hybrid DFT (HSE06) run on Cs2KMnF6 (space group I4/mmm) finished: theoretical E_gap = 3.58 eV
r²SCAN+rVV10 run on CH₃Br (space group Cmc2₁) finished: V/N = 12.7 Å3/atom
r²SCAN+U run on CsK2TiF6 (space group P21/c) finished: VBM offset between the two spin channels = 4.52 eV, energy separation between the spin-up and spin-down conduction band minima = 0.47 eV
DFT (r2SCAN) run on Ca₂Pd₃ZnGa₄ (space group P4̄m2) (remark: metallic, and in good metals electrons carry most of the heat) finished: Pugh's ductility index (B/G) = 5.05, longitudinal sound velocity = 4.10 km s⁻¹, transverse wave speed c_T = 1.62 km s⁻¹, Debye sound velocity v_D = 1.84 km s⁻¹, Debye temperature = 205 K, minimum lattice thermal conductivity κ_min = 0.58 W/(m K)